1 µm of Al3InAs4, doped to 1e15 cm⁻³ was studied in VASP (mBJ) (remark: an upper limit), where its log10(J_tunnel) at VBR equals -20 A/cm².